According to rev-vdW-DF2//r²SCAN+rVV10, the reaction RuEt(CO)2* + H2 → RuH(CO)2* + C2H6 on amorphous HfO2 with 6.7 OH per nm², carrying the product of O-H* + RuCpEt(CO)2 → O-RuEt(CO)2* + CpH (1.19 nm² cell) (remark: not checked against measurements; one patch of a glass that a learned potential made; the precursor's own reaction is doubtful) has a transition-state energy (relative to the separated reactants) of 0.50 eV, a largest barrier from a minimum on the path itself of 0.25 eV, a reaction energy (from the separated reactants to the adsorbed products) of -0.54 eV and a reaction energy (from the separated reactants to the separated products) of -0.62 eV.